amorphous SiO2 with 4.1 OH per nm², band of the Si-O stretch of OH bonded to Si (mixed with the bend of OH bonded to Si; motion of the slab's own bonds; the higher in wavenumber of 2 such; one mode per cell) at the reacting site after the step O-H* + SiH3(NiPr2) → O-SiH3* + HNiPr2, 1.5 nm² cell | PBEsol (remark: one small patch, and a learned potential made the glass; the product may have lower forms) | average length of the stretching bonds: 1.599 Å
Si(111), with one H on each top Si atom, band of the symmetric C-H stretch of CH3 bonded to Si (3 modes per cell) at the reacting site after the step Si-H* + SiMe3(NMe2) → Si-SiMe3* + HNMe2, 1.2 nm² cell | PBEsol (remark: the product may have lower forms) | average length of the stretching bonds: 1.104 Å